Calculated properties

We ran LDA on the noncentrosymmetric orthorhombic Pca2₁ polymorph of Hf0.5Zr0.5O2 ((101) growth plane, +3% biaxial strain, disorder represented by a single quasi-random Hf16Zr16O64 supercell) (remark: not checked against measurements) and found that its computed VBM–CBM gap is 3.87 eV.
We ran HSE06 on r²SCAN+rVV10 geometries on Gd/Nb co-substituted ZrO2 (monoclinic, P21/c) with cation fractions of 6.25% and 6.25%, respectively (fully relaxed Zr28Gd2Nb2O64 supercell, one special quasi-random structure) (remark: not checked against measurements; 4f levels left out) and found that its computed VBM–CBM gap (counting any defect levels) is 4.60 eV.
We ran HSE06 on r²SCAN+rVV10 geometries on polar o-HfO2 with 75% of the cations replaced by Zr (zero stress, single Zr24Hf8O64 SQS, homogeneous polarization switching via the tetragonal phase) and found that its computed VBM–CBM gap (at the transition state) is 5.89 eV.
We ran HSE06 on r²SCAN+rVV10 geometries on Ruddlesden-Popper Sr5Ti4O13 ((001) film at +2% biaxial strain, space group Cmc21) (remark: not checked against measurements) and found that its computed VBM–CBM gap is 3.58 eV.
When anatase TiO2 co-doped with 1 B and 1 Ta on Ti sites per 8 formula units (stress-free P1 structure, lowest-energy arrangement identified) is calculated with r²SCAN+rVV10 (remark: not checked against measurements), the computed VBM–CBM gap is 2.67 eV.
We ran r²SCAN+rVV10 on w-Al0.67Sc0.33N:La with La at 16.7% of cation sites (fully relaxed Al24Sc16La8N48 supercell, one special quasi-random structure) (remark: the same calculation in HSE06 missed its lab check) and found that its computed VBM–CBM gap (counting any defect levels) is 2.49 eV.
We ran r²SCAN+rVV10 on monoclinic ZrO2, space group P21/c, doped with lanthanum (6.25% of cation sites) and containing 1.56% compensating oxygen vacancies (coherent with the (001) plane of the polar phase at +1% biaxial strain, in its own most stable orientation, one SQS supercell (Zr30La2O63)) (remark: not checked against measurements) and found that its computed VBM–CBM gap (counting any defect levels) is 3.98 eV.
When zinc blende GaN with Zn on 25% of the cation sites and Nb on 12.5% of the cation sites (stress-free, one quasi-random Ga30Zn12Nb6N48 cell) is calculated with HSE06 on r²SCAN+rVV10 geometries (remark: this method missed its lab check), the computed VBM–CBM gap (counting any defect levels) is 1.92 eV.
We ran HSE06 on r²SCAN+rVV10 geometries on La/Ta co-substituted Pca2₁ Hf0.5Zr0.5O2 (La on 6.25% of cation sites, Ta on 6.25% of cation sites) (no applied stress, Hf14Zr14La2Ta2O64 quasirandom supercell (one configuration), homogeneous reversal via polar-spacer layer interchange) (remark: another path to the same state is lower) and found that its computed VBM–CBM gap (at the transition state) is 5.70 eV.
We ran LDA on antimony-doped ZrO2 in the polar Pca2_1 phase, Sb on 6.25% of cation sites with compensating V_O on 1.56% of O sites (fully relaxed Zr30Sb2O63 supercell, one special quasi-random structure) (remark: not checked against measurements) and found that its computed VBM–CBM gap (counting any defect levels) is 2.13 eV.
When aluminum-doped Ga0.75Sc0.25N, rocksalt phase, doping level 25% of cation sites (fully relaxed Ga24Sc12Al12N48 supercell, one special quasi-random structure) is calculated with LDA (remark: the same calculation in HSE06 missed its lab check), the computed VBM–CBM gap (counting any defect levels) is 1.91 eV.
When a 6-layer stack of H-MoTe2 in AbA BcB AbA BcB AbA BcB stacking (stacking notation starts at the bottom, capitals mark anions) is calculated with LDA (remark: not checked against measurements), the computed VBM–CBM gap is 0.76 eV.
When (Gd, Nb)-codoped t-Hf0.5Zr0.5O2 (P42/nmc) with dopants on 12.5% and 12.5% of cation sites, respectively (fully relaxed Hf12Zr12Gd4Nb4O64 supercell, one special quasi-random structure) is calculated with HSE06 on r²SCAN+rVV10 geometries (remark: not checked against measurements; 4f levels left out), the computed VBM–CBM gap (counting any defect levels) is 4.82 eV.
When a MoS2/WS2/WS2 van der Waals heterostructure (bottom/middle/top) in the AbA/CaC/AbA configuration (stacking listed bottom to top, anions in uppercase, layers strained to a common in-plane lattice constant) is calculated with rev-vdW-DF2 with spin-orbit coupling (remark: not checked against measurements), the computed VBM–CBM gap is 1.05 eV.
When the P4mm polymorph of PbTiO3 in the bulk (at -2% biaxial strain in its (001) plane) is calculated with TASK on r²SCAN+rVV10 geometries (remark: not checked against measurements), the computed VBM–CBM gap is 2.60 eV.
When wurtzite AlN with Mg on 8.33% of the cation sites and Si on 8.33% of the cation sites ((0001) film at -2% biaxial strain, one quasi-random Al40Mg4Si4N48 cell) is calculated with r²SCAN (remark: the same calculation in HSE06 missed its lab check), the computed VBM–CBM gap (counting any defect levels) is 4.41 eV.
We ran HSE06 on r²SCAN+rVV10 geometries on P42/nmc-phase ZrO2 whose cation sites are 18.8% Er and whose O sites are 4.69% vacant, the vacancies compensating the dopant (fully relaxed Zr26Er6O61 supercell, one special quasi-random structure) (remark: not checked against measurements; nearer to cubic than to tetragonal; 4f levels left out) and found that its computed VBM–CBM gap (counting any defect levels) is 5.41 eV.
When cobalt-doped HfO2 in the polar Pca2_1 phase, Co on 6.25% of cation sites with compensating V_O on 3.12% of O sites (fully relaxed Hf30Co2O62 supercell, one special quasi-random structure) is calculated with r²SCAN (remark: not checked against measurements), the computed VBM–CBM gap (counting any defect levels) is 2.12 eV.
When w-GaN with mutually compensating cation and nitrogen vacancies (4.17% and 4.17% of the respective sublattices) (homogeneous ferroelectric switching via the layered hexagonal (h-BN-like) state, Ga46N46 supercell, zero external stress) is calculated with HSE06 on r²SCAN+rVV10 geometries, the computed VBM–CBM gap (at the transition state) is 1.55 eV.
We ran HSE06 on r²SCAN+rVV10 geometries on polar orthorhombic (Pca21) Hf0.5Zr0.5O2 with Ce on 6.25% of the cation sites ((111) film at -2% biaxial strain, one quasi-random Hf15Zr15Ce2O64 cell, uniform polarization reversal with the polar and spacer layers swapping roles) and found that its computed VBM–CBM gap (at the transition state) is 4.18 eV.
We ran GGA-PBEsol on polar orthorhombic (Pca21) ZrO2 with Sc on 6.25% of the cation sites and compensating vacancies on 1.56% of the O sites ((001) film at 0% biaxial strain, one quasi-random Zr30Sc2O63 cell) (remark: not checked against measurements) and found that its computed VBM–CBM gap (counting any defect levels) is 3.41 eV.
We ran r²SCAN on t-HfO2 (space group P42/nmc) with 6.25% Si on cation sites and 3.12% uncompensated V_O per O site (fully relaxed Hf30Si2O62 supercell, one special quasi-random structure) (remark: not checked against measurements) and found that its computed VBM–CBM gap (counting any defect levels) is 1.40 eV.
We ran LDA on monoclinic ZrO2, space group P21/c, doped with aluminum (6.25% of cation sites) and containing 1.56% compensating oxygen vacancies (coherent with the (111) plane of the polar phase at +2% biaxial strain, in its own most stable orientation, one SQS supercell (Zr30Al2O63)) (remark: not checked against measurements) and found that its computed VBM–CBM gap (counting any defect levels) is 3.68 eV.
We ran HSE06 on r²SCAN+rVV10 geometries on lanthanum-doped Hf0.5Zr0.5O2 in the polar Pca2_1 phase, La on 6.25% of cation sites with compensating V_O on 1.56% of O sites (ε = -1% (biaxial), (001) film, Hf15Zr15La2O63 SQS supercell, uniform P reversal along the tetragonal-mediated path) (remark: the tetragonal structure is distorted) and found that its computed VBM–CBM gap (at the transition state) is 5.55 eV.